Calculations on KAgCuO4 (C2/m) with r2SCAN yield a relative contribution of oxygen p orbitals to the density of states at the Fermi energy of 79 %.